the aqueous cleavage of the Ga-As bond of Ga(OH)2(H2O)-AsH2 (a cluster model of GaAs) by H3PO4, 1 further explicit water, etchant at 1 mol/L, a path on which the metal first binds the new group by ωB97M-V/C-PCM//B3LYP-D4 (remark: this method missed its lab check; the metal has fewer neighbors than in many solids, so may react far more easily than its film; the metal may hold too few waters; ωB97M-V's barriers on metals are below measured ones) -> activation free energy at 25 °C (largest rise from the reactants or any earlier minimum) 74.4 kJ/mol, lg(k/s⁻¹) per bond from Eyring theory at 25 °C and c(etchant) = 1 mol/L -0.2